DFT results

ordered YAgTe$_{0.5}$Se$_{1.5}$ in Cm, holes by HSE06 with spin–orbit coupling → 600 K Seebeck coefficient when doped to 1e+18 carriers per cubic centimeter 478 μV K⁻¹, 600 K Seebeck coefficient when doped to 1e+19 carriers per cubic centimeter 284 μV K⁻¹, 600 K Seebeck coefficient when doped to 1e+20 carriers per cubic centimeter 121 μV K⁻¹, 600 K Seebeck coefficient when doped to 1e+21 carriers per cubic centimeter 69 μV K⁻¹
weberite-type Ag$_2$Te$_2$O$_7$, electrons by r²SCAN with spin–orbit coupling (remark: The undoped crystal's own electrons and holes change the coefficient by 10 μV/K or more up to 10²⁰ per cm³ at 300 K, up to 10²⁰ at 600 K and up to 10²⁰ at 900 K, and the second set's often at heavier doping and lower temperature too. Those values hang on the overlap, and on giving electrons and holes the same relaxation time. r2SCAN can close a real gap. HSE06 gives these bands a gap of 0.65 eV) → 600 K Seebeck coefficient when doped to 1e+18 carriers per cubic centimeter -82 μV K⁻¹, 600 K Seebeck coefficient when doped to 1e+19 carriers per cubic centimeter -82 μV K⁻¹, 600 K Seebeck coefficient when doped to 1e+20 carriers per cubic centimeter -82 μV K⁻¹, 600 K Seebeck coefficient when doped to 1e+21 carriers per cubic centimeter -37 μV K⁻¹